DFT results

At the r2SCAN level, Pd5P in C2/m shows a minimum over directions of the phonon-limited resistivity ρ at room temperature (r2SCAN, with SOC correction if any) of 17.07 micro-ohm cm. According to PBEsol, Rb2W2O7 in P21/c, monoclinic (temperature: 300) has a phonon thermal conductivity κ_ph in the best heat-conducting direction at room temperature (Boltzmann transport, PBEsol functional) of 3.63 W/mK, a κ_l,avg (300 K, isotopically pure, BTE, PBEsol) of 2.12 W/mK, a PBEsol-BTE ratio of four-phonon to total scattering for heat-transporting modes at room temperature of 13.0 %, a phonon mean free path at 50% cumulative lattice thermal conductivity at room temperature (BTE, PBEsol) of 3.4 nm, an a-axis lattice thermal conductivity at room temperature (BTE, PBEsol) of 3.63 W/mK and a lattice thermal conductivity along the b axis at room temperature from the Boltzmann transport equation with PBEsol of 0.58 W/mK. According to r2SCAN, TaNbO4 in C2/m has a crystal density of 6.90 g/cm3, an energy relative to competing phases of 58 meV/atom and a cohesive energy of the solid of 7.11 eV atom⁻¹. According to r2SCAN+rVV10, MgSnBi2 in I-42d has a crystal density of 6.27 g/cm3, an energy relative to competing phases of 99 meV/atom, a cohesive energy of the solid of 2.62 eV atom⁻¹ and a DOS at the Fermi level of 0.00 per eV per atom. According to r2SCAN+rVV10, Sn4SiS6 in Cc, monoclinic has a computed electronic band gap of 1.54 eV. According to strained cells' levels (r2SCAN, without spin-orbit coupling), Sn2P2Se6 in Pc, monoclinic has a deformation potential constant for holes of 2.1 eV. At the strained cells' stresses (r2SCAN+U) level, K2TiO3 in Cmcm shows a longitudinal elastic constant supplied to AMSET of 98 GPa. At the r2SCAN level, Sc3AsTe3 in I4132, cubic shows a bulk modulus of 50 GPa. According to r2SCAN, Sc4Mg3Co in P4/mmm has a formation energy per atom of -0.12 eV atom⁻¹. At the r2SCAN level, Y6Ga2Al in Immm, orthorhombic shows a V/N of 27.2 A^3/atom. At the r2SCAN level, Al2Si2O7 in C2/m shows a G-modulus of 76 GPa and a Young's modulus E of 201 GPa. At the G0W0@r2SCAN level, Sc3GaO6 in R-3, rhombohedral shows a G₀W₀ valence-band complexity factor of 5.0, a hole mass m_h at the G_0W_0 level (min. over directions) of 3.74 m_e, a G₀W₀ quasiparticle hole mass in the direction of largest mass of 7.30 m_e, an assured Fermi surface complexity factor for holes from G0W0 of 5.0 and an assured hole density-of-states effective mass (G0W0) of 9.84 m_e. At the a thermal average over PBEsol's bands (fitted to HSE06's, with spin-orbit coupling) level, Cd4BeTe5 in I-4, tetragonal shows a hole conductivity effective mass (HSE06 bands) of 0.559 m_e. According to r2SCAN+rVV10, the (01-15) surface of HgPb2Sb2 in R-3m has a WF of 4.08 eV. At the r2SCAN level, Dy2Ni3Ga5 in Ibam shows a G-modulus of 54 GPa and a Young's modulus E of 141 GPa. According to r2SCANh, Sr2Bi2O5 in P21/m, monoclinic has a computed minimum vertical gap between the valence and conduction bands of 3.35 eV, a computed E_g^SOC of 3.24 eV, a crystal density of 6.59 g/cm3 and an energy relative to competing phases of -26 meV/atom. When Sr2Bi2O5 (phase not stated) is measured, the density is 6.628 g/cm³ (from XRD lattice parameters). At the PET-MAD scaled to r2SCAN, in a cluster expansion on structures that the potential relaxed and DFT didn't level, Sc2TiN3 in P-3m1, trigonal (pair: Sc Ti) shows a disordering temperature T_dis (DFT-scaled MLIP-CE) of 140 K, a complete disordering temperature (MLIP-based cluster expansion, scaled to DFT) of 150 K, an antisite concentration at 1000 K from a DFT-scaled cluster expansion of a machine-learned potential of 66.7 % and a chemical ordering energy from a cluster expansion fitted to a machine-learning potential and rescaled to DFT of 6 meV/atom. At the Boltzmann equation in r2SCAN level, TlCu2Se3 in Cc shows a coherence fraction κ_C/(κ_P + κ_C) at room temperature from r2SCAN BTE calculations of 2.37 % and a mean ratio of phonon line width to phonon frequency at room temperature (DFT-BTE, r2SCAN) of 1.95 %. According to revTPSS, Co2NiGe2 in Pmma, orthorhombic (remark: the magnetic order is undecided) has a max. atomic moment of 0.23 μB, a net magnetization of 0.07 T, a Fermi-level spin polarization magnitude of 16 % and an energy advantage of parallel spin alignment over the best alternative arrangement of 2 meV per magnetic atom. According to r2SCAN+U, Ca3Cu2O5 in Immm, orthorhombic (remark: without scattering by spins) has a lattice thermal conductivity along the a axis at room temperature from the Boltzmann transport equation with r2SCAN+U of 7.46 W/mK, a b-axis κ_L at room temperature from the phonon BTE with r2SCAN+U of 8.65 W/mK, a κ_ph ∥ c (300 K, BTE, r2SCAN with Hubbard U) of 6.01 W/mK, a maximum directional κ_L at room temperature from the r2SCAN+U phonon Boltzmann transport equation of 8.65 W/mK and a directionally averaged isotopically pure lattice thermal conductivity κ_lat at room temperature from the Boltzmann transport equation with r²SCAN+U of 7.45 W/mK. At the Boltzmann equation in the hybrid HSE06 level, Mg2OS in Pmmn, orthorhombic shows a ratio of coherences' conductivity κ_C to total lattice thermal conductivity at room temperature (Boltzmann equation, HSE06) of 5.07 %, a lattice thermal conductivity anisotropy ratio κ_max/κ_min at room temperature (BTE, HSE06) of 1.89, a HSE06 Boltzmann-transport lattice thermal conductivity κ_l along the poorest-conducting direction at room temperature of 5.87 W/mK, a mode-averaged phonon linewidth normalized by frequency at room temperature with the HSE06 hybrid functional of 1.9 % and a Tr(κ_ph)/3 at room temperature at the HSE06 level of 8.18 W/mK. According to PBE0, BiAl(BO3)2 in C2, monoclinic has an ε(0) of 6.3. According to r2SCAN, La8Ir4Pd in I4/mcm has a formation energy per atom of -0.68 eV atom⁻¹. According to rev-vdW-DF2, Sr6N3Cl2F in P-3m1, trigonal has a total magnetic moment per atom of 0.00 μB per atom.